Computed values

Q: What does GFN1-xTB (tight binding) give for PbGe₂Si₅ in Pmm2?
A: The bulk elastic modulus is 68 GPa.